| Compound | System | Theory | Remark | Solute binding energy relative to a substitutional site in bulk W, negative if bound [eV] |
|---|---|---|---|---|
| rhenium solute at the Σ5 (310)[001] coincidence-site-lattice symmetric tilt boundary in bcc tungsten | substituted for W where the boundary is most open, one solute atom per 0.79 nm² of grain boundary | DFT-r2SCAN | this method missed its lab check | -0.17 |